r2SCAN+rVV10 gives a C atom (bonded to 2 H, C and Al; C-C 1.54 Å, C-Al 1.97 Å; one of 2 alike) of intact adsorbed AlEt3 on β-Si₃N₄(0001) surface with 6.0 OH and 6.0 NH groups per nm² (adsorbed at a surface density of 0.67 × 10¹⁴ per cm²) (remark: the surface is metastable, as it has a lower form) a C–H bond length of 1.10 Å and a height above the topmost non-hydrogen atom of the adsorbate-free surface of 2.4 Å.

ωB97X-D3(BJ) gives the gas-phase reaction HfCl4 + SiH(OSiH3)3 → HfHCl3 + SiCl(OSiH3)3 (second reactant: a molecular model of a hydride; surface modeled: silica) an entropy of reaction at 298 K and 1 bar of 23.4 J/(mol K).

r2SCAN+rVV10 predicts that a shorted capacitor of polar (Pca21) ZrO2 (001) between N-ended ZrN(111) electrodes (8 cation planes thick, rock-salt ZrN strained to fit the film, single domain, polarization counted from cubic fluorite) (remark: not checked against measurements; the electrode is strained by up to 6.2%; an electrode reconstructed; an interface reacted) has an Ez in the film (+z along the out-of-plane polarization) of -3.8 MV/cm.

r2SCAN predicts that an O atom (bonded to 3 In and 1 Zn; 3.81 Å from the defect) at interstitial H (charge +1; as a hydroxyl; nearest metals Zn at 2.4 Å, In at 2.6 Å, In at 2.8 Å, In at 2.9 Å and In at 3.0 Å) in non-crystalline In-Zn oxide of metal composition In:Zn = 2:1 (remark: not checked against measurements; a learned potential made the glass; the structure isn't a minimum in HSE06; without the cell's charged background, about 0.2 eV higher per unit of positive charge; with the core hole its sign may differ) has an initial-state O 1s core-level binding energy shift relative to the O average in the defect-free film of -0.24 eV and an initial-state ΔBE(O 1s) vs. the same atom without the defect of 0.03 eV.

PBE0-D3(BJ) on r2SCAN+rVV10 geometries predicts that the reaction Ge-Se + HBr → Ge-Br + H-Se of one molecule with one Ge-Se bond in a-GeSe₂ (a single typical 2.36 Å bond between the attacked Ge (bound to 4 Se) and the leaving Se (bound to 2 Ge, bond angle 102°)) (remark: the same calculation in r2SCAN+rVV10 missed its lab check on reaction energies; a learned potential made the glass) has a product-state energy with the free molecule plus empty glass as the zero of energy (negative = more stable) of 0.13 eV.

harmonic transition-state theory on RPBE//rev-vdW-DF2 gives the reaction Al(CH3CH(CH2)CH3)3Cl* + Cu* → Al(CH3CH(CH2)CH3)2Cl* + Cu(CH3CH(CH2)CH3)* on Al/Cu-terminated θ-CuAl2(101) (remark: a bond is so stretched that an adsorbate may be little more than its pieces; only an estimate, as no saddle converged) a log₁₀(k_−1/s⁻¹), reverse step, per site with θ = 1 for each reacting adsorbate, T = 300 °C of 5.2.

HSE06 ΔSCF predicts that an added Y atom (bonded to 6 O at 2.06 to 2.87 Å; 0.9 Å into the monoclinic HfO2 from the interface) at Y on Hf's site (charge -1; 0.9 Å into the monoclinic HfO2 from the interface) in a stack of m-HfO₂(001) on a-SiO₂ (remark: atoms' shifts narrowly missed their lab check; one small model of the interface) has a difference of the Y 3d binding energy from that of gaseous YF3 (the solid's counted from the valence band maximum of monoclinic HfO2, and the gas's from the vacuum level) of -11.93 eV.

r2SCAN predicts that Ru (Fm-3m) (under a constant hydrostatic tension of 2 GPa, in shear on (111) along [11-2], other stresses relaxed, stress and strain counted from the hydrostatic state) has a Cauchy shear stress τ under 1.4% shear deformation of 2.08 GPa, a Cauchy shear stress τ under 3.5% shear deformation of 5.09 GPa and a Cauchy shear stress τ under 7% shear deformation of 10.3 GPa.

RPBE on r2SCAN geometries gives substitutional P on the Ru site in amorphous Ru₅₀Zr₅₀ (arithmetic mean over sites) (remark: not checked against measurements; a learned potential made the glass; sites were chosen for an easy hop of the host's atom) a solute–vacancy binding energy for an adjacent Ru vacancy (positive = attraction) of 0.27 eV and a migration barrier into a neighboring Ru vacancy of 0.81 eV.

ωB97M-V//ωB97X-D3(BJ) gives gaseous MoH2(cyclo[C(CHCH3)CHCHCHCH])(EtCp) a 2S + 1 of the lowest-energy spin state of 2.

HSE06 + one-dimensional multiphonon theory predicts that the calcium–vacancy complex (Ca_Ga–Va_O) in β-Ga₂O₃ (3 Ga around the O site (mean 1.91 Å) and 6 O around the Ga site (mean 2.00 Å), M = 1 μ_B for charge 0, 0 μ_B for charge -1, charge -1 in its metastable form) (remark: one charge is never the lowest (negative U); the host also self-traps holes; other routes probably dominate; such values missed their lab check badly, and real capture can be far faster) has a direct multiphonon-emission cross section for valence-band hole capture at room temperature, q = -1 of 1.2e-20 cm², a direct multiphonon-emission cross section for valence-band hole capture at 150 K, q = -1 of 6.2e-22 cm², a direct multiphonon-emission cross section for valence-band hole capture at 450 K, q = -1 of 1.6e-19 cm², a Cp (300 K, direct multiphonon capture, defect charge q = -1 before capture) of 7.5e-14 cm³/s and a thermal activation energy of σp near 300 K, hole capture by the defect in charge state -1 of 0.15 eV.

transition-state theory with Eckart tunneling on ωB97M-V//ωB97X-D3(BJ) gives the gas-phase protolysis Rh(MeCp)(chd) + N₂H₄ → Rh(NH₂NH)(chd) + MeCpH (MeCpH: 1-methylcyclopentadiene, chd: 1,3-cyclohexadiene) (remark: this method missed its lab check on rates) a log10 of the reaction efficiency k/k_coll at 100 °C in the high-pressure limit of -27.1, a log10 of the reaction efficiency k/k_coll at 200 °C in the high-pressure limit of -22.6, a log10 of the reaction efficiency k/k_coll at 300 °C in the high-pressure limit of -19.6 and a log10 of the reaction efficiency k/k_coll at 400 °C in the high-pressure limit of -17.4.

transition-state theory on RPBE//r2SCAN+rVV10 predicts that the etch step CHF3(g) → CHF (on 1 Ni) + 2 F (each on 1 Al) (CHF3 breaking its C-F bond) on clean NiAl(110) (simulation cell with a 0.92 nm² cross-section parallel to the surface) (remark: not checked against measurements; its electronic state is in doubt) has a common logarithm of the reaction frequency per free site in s⁻¹ at 25 °C, gas supplied at 1 Torr of -17.8, a common logarithm of the reaction frequency per free site in s⁻¹ at 250 °C, gas supplied at 1 Torr of -8.5 and a common logarithm of the reaction frequency per free site in s⁻¹ at 600 °C, gas supplied at 1 Torr of -3.2.

PBEsol gives a cluster of 3 Pd atoms on a MoSe₂ monolayer (best structure from the search, no reaction with the substrate) (remark: the same calculation in r2SCAN+rVV10 missed its lab check) a −E_form per atom of the adsorbed cluster, relative to isolated adatoms (positive = stable) of 0.16 eV, a single-atom removal energy, referenced to an isolated adatom on the surface of 0.39 eV, a formation energy per metal atom (reference: bulk metal) of 1.69 eV and an average energy per atom needed to remove all atoms of the cluster from the surface to vacuum as free atoms of 2.75 eV.

RPBE predicts that cobalt at the coincidence-lattice interface between Mo(110) and the Si-terminated (111) face of cubic 3C-SiC (one solute atom per 0.84 nm², with SiC strained 2.3% and 0.2% to fit a 6:5 surface-cell match at 19.5° rotation) (remark: the same calculation in r2SCAN missed its lab check; an idealized interface, with no sites tried inside the SiC) has a Rice-Wang change in cleavage work per impurity atom (negative when embrittling), impurity left on the Mo side of the cleaved interface of -0.33 eV.

rev-vdW-DF2 predicts that an ordered monolayer of the carboxylic acid C9H18O2 (R-COOH → RCOO* + H*, R = octyl, H* on a surface anion) on clean GaN(101̄0) surface (molecular coverage 4.06 nm⁻², 2 per periodic cell) has a number of gauche defects in the tails of 0 per cell, a mean count of surface attachment bonds of 1.5 per molecule and a mean bonding distance between oxygen in the molecule and gallium in the surface of 1.95 Å.

r2SCAN gives a Ga vacancy near the Al₂SiO₅/GaN(0001) interface (0.8 Å into GaN from interface 1, Ga-face GaN (0001) / Al₂SiO₅, mixed 3 N, 1 O coordination) (remark: one site in one model; the defect moves or rebonds away from this site; includes a wider rearrangement of the stack; not converged with the cell's size; a broken-symmetry spin state; the same calculation in HSE06 missed its lab check) an effective correlation energy U for defect charge q = +1 of -0.23 eV.

r2SCAN gives near-interface oxygen vacancy in a-La₂O₃/a-HfO₂ (4.1 Å from interface 2 in a-HfO₂, coordinated by 3 Hf) (remark: one site in one model; shallow levels aren't counted; a nearby site is lower; a lower state of another sort isn't counted; a lower structure may be missing) a stable defect charge at EF − EV = 0, with EV that of a-La₂O₃ of 2 e and a stable charge state at the CBM of amorphous La₂O₃ of -2 e.

r2SCAN gives P substituting for Ti at the coincidence interface of C54 TiSi₂(001) with Ru(0001) (substituting on the most open Ti site, one solute atom per 0.79 nm², matched at 1:3 surface cells, rotated by 29.9°, Ru strained by 2% and 1.4%, with a the shortest axis and c the longest) (remark: not checked against measurements; an idealized interface, with no sites tried inside the Ru) an energy change on moving the solute from a substitutional site in bulk TiSi₂ to the segregation site of -0.51 eV.

r2SCAN predicts that zinc substituted for silicon at the (131) twin boundary in C54-structured TiSi₂ (on the Si site 2.7 Å from the boundary plane, 1 solute atom per 0.73 nm², a < b < c setting) (remark: not checked against measurements) has an energy change on moving the solute from a substitutional site in bulk TiSi₂ to the segregation site of -0.29 eV.

PBEsol predicts that the band of the bend of OH bonded to Si (mixed with the Si-O stretch of OH bonded to Si; 2 modes per cell) at the reacting site before the step O-SiMe3* + GaMe3 → O-GaMe2* + SiMe4 (earlier: SiMe3(NMe2) binds at O-H and loses NMe2 as HNMe2) on α-cristobalite SiO₂(101) with a single-silanol density of 4.9 nm⁻² (cell covering 1.6 square nanometres) (remark: such values missed their lab check in r2SCAN+rVV10) has a mean harmonic wavenumber weighted by IR intensity of 885 cm^-1.

rev-vdW-DF2 gives an ordered monolayer of the phosphonic acid C8H19O3P (R-PO(OH)2 → RPO3* + H2, R = octyl) on clean Ni(111) (molecular coverage 4.81 nm⁻², 1 per periodic cell) (remark: not checked against measurements) a SAM formation energy per molecule vs the unfunctionalized surface and gas-phase precursor (negative if exothermic) of -1.30 eV, a grafting energy per unit area from the vapour onto the ungrafted surface (negative = favourable) of -6.2 eV/nm² and a φ (uncoated substrate) of 5.38 eV.

r2SCAN+rVV10//rev-vdW-DF2 gives the reaction MeCpH* → (MeCp)* + H* on Al-terminated D023-ZrAl3(110) (MeCpH: 1-methylcyclopentadiene) (remark: the same calculation in rev-vdW-DF2 missed its lab check) a transition-state energy relative to the adsorbed reactant of 0.86 eV and a transition-state energy referenced to the vapour-phase reactant of -0.30 eV.

HSE06 (partly with r2SCAN force constants) + T-matrix and Boltzmann transport gives N on O's site in bixbyite In2O3 (Ia-3) (charge -1, no free-carrier scattering) (remark: the same calculation in r2SCAN missed its lab check on dopants that give free carriers; the defect's scattering is probably a little low) a defect concentration at which κ_latt(300 K) is 10% below its defect-free value of 7.7e+20 cm^-3.

r2SCAN+rVV10 gives the etch step *YCl + HCl(g) → *YCl-Cl + H (on 1 O) (HCl splitting its H-Cl bond; once the site has reacted with 1 HCl) on bare bixbyite Y2O3(111) (1.94 nm² cell) (remark: not checked against measurements) an E_ads of the reactant (negative if bound) of -0.38 eV and a product energy relative to the separated reactants of -1.65 eV.

HSE06 predicts that the gold–iron complex (Au_Si–Feᵢ) in Si-I (charge -1, spin 2, about Cs symmetry, nucleus: Si with 3 Si at 2.34 to 2.39 Å, 1 Au at 2.44 Å and 1 Fe at 2.63 Å, 2.63 Å from the atom with the most spin, mean of 2 alike) (remark: the ground state is unsure) has a Voronoi atomic spin population ρ of 0.139 electrons, a s-projected spin magnetization within the atom's PAW sphere of 0.011 electrons, a l = 1 component of the spin population in the atom's PAW sphere of 0.050 electrons and an integrated d spin density inside the atomic PAW sphere of 0.003 electrons.

r2SCAN on HSE06 geometries gives the magnesium–yttrium complex (Mg_Al–Y_Al) in wurtzite AlN (No. 186) (charge 0, spin 1/2, about Cs symmetry, nucleus: N with 3 Al at 1.84 to 1.86 Å and 1 Mg at 1.98 Å, 3.09 Å from the atom with the most spin, mean of 2 alike) a quadrupolar coupling constant CQ for nitrogen-14 of -0.45 MHz and a Voronoi atomic spin population ρ of 0.042 electrons.

DLPNO-CCSD(T)/CBS//B3LYP-D4 plus ωB97M-V/SMD solvation gives hydrolysis of the B-O bond in B(OH)₂-OSi(OH)₃ (a borosilicate glass cluster model) by water in aqueous solution (no added explicit water, 1 mol L⁻¹ etchant, direct reaction path bypassing any adduct) (remark: this method missed its lab check; the change with temperature is unreliable) a per-bond log10 TST rate (rate in s⁻¹) in water alone at T = 80 °C of -10.1 and a per-bond log10 TST rate (rate in s⁻¹) in water alone at T = 160 °C of -6.8.

r2SCAN predicts that hexagonal Re (No. 194) (under [21̄1̄0] uniaxial tensile stress) (remark: in r2SCAN the structure is unstable, or nearly so, even before it's strained; the structure may change to another form before the highest stress) has a Cauchy stress at 8.1% tensile strain of 17.5 GPa, a Cauchy stress at 8.8% tensile strain of 17.5 GPa, a Cauchy stress at 10% tensile strain of 18.6 GPa, a Cauchy stress at 12.5% tensile strain of 20.5 GPa, a Cauchy stress at 14.2% tensile strain of 21.0 GPa and a Cauchy stress at 15% tensile strain of 20.9 GPa.

optB88-vdW//rev-vdW-DF2 gives the reaction SiHCl3* → SiHCl2* + Cl* on Ni/Si-terminated NiSi(111) precovered with 1.3 iPr-amd per nm² (1.54 nm² cell, iPr-amd: N,N'-diisopropylacetamidinate) (remark: not checked against measurements) a ΔEr (each adsorbed species calculated separately) of -1.28 eV.

a mean-field microkinetic model on rev-vdW-DF2 (worse than guessing on published processes) gives thermally activated (plasma-free) ALD of Mo₅Si₃ on Mo₅Si₃(110) with Si termination, half-cycles in the order MoO₂Cl₂, SiH₃Cl (doses: 10 Pa for 2 s then 100 Pa for 10 s, with 5 s purges) (remark: this model missed its lab check; some by-products' volatility is assumed; saturation is unsure, as dense layers rebuild the surface; no growth of Mo5Si3, with solid SiO2 favoured; that may be false, as this functional puts deposition too far uphill) a net Mo loading per cycle at T = 100 °C of 0.00 atoms/nm², a net Si loading per cycle at T = 100 °C of 0.034 atoms/nm², a net Mo loading per cycle at T = 200 °C of 0.00 atoms/nm², a net Si loading per cycle at T = 200 °C of 0.00 atoms/nm², a net Mo loading per cycle at T = 300 °C of 0.00 atoms/nm² and a net Si loading per cycle at T = 300 °C of 0.00 atoms/nm².

ωB97M-V//r2SCAN+rVV10 gives the reaction Hf* + 4 Cl* + 2 CH3COOH(g) → Hf vacancy + HfCl2(CH3COO)2(g) + 2 HCl(g) at a top Hf atom (originally bonded to 4 O and 3 Cl) on chlorinated monoclinic HfO2(-111), with 9.2 Cl per nm² (1.31 nm² cell) (remark: r2SCAN+rVV10 missed its lab check on which materials etch; includes the strain of a crowded layer; may include a rearrangement of the surface) an overall reaction energy per removed atom of 1.44 eV.